DFT results

We ran PBEsol's harmonic phonons, and in part a learned potential's expansion of a structure that it relaxed and DFT didn't on tetragonal Rb3BrCl2 (space group #123) and found that its zero-point shift of the gap is -308 meV, its shift of the gap at 300 K from the static crystal's is -842 meV and its change of the gap with temperature near 300 K is -2.193 meV/K.